Formula & Symmetry & System & Theory & Work function φ [eV] \\
\hline
LaPdPb(10$\bar{1}$0) & P$\bar{6}$2m & 6.7 Å film & vdW-DF3-opt2 & 3.2 \\
ZrNi$_2$Si & - & (10$\bar{1}$0) slab, about 10 Å thick (on the ordered crystal's own axes), with Pt for the outermost Ni & PBEsol & 4.1 \\